Simulation summary

Si on V's site in columbite-type MgV2O6 (Pbcn) was studied in HSE, where its transition level above valence band (+2/+1) equals 0.88 eV, its transition level below conduction band (+2/+1) equals 2.68 eV, its transition level above valence band (+1/0) equals 1.08 eV, its transition level below conduction band (+1/0) equals 2.48 eV, its transition level above valence band (0/-1) equals 1.40 eV and its transition level below conduction band (0/-1) equals 2.16 eV.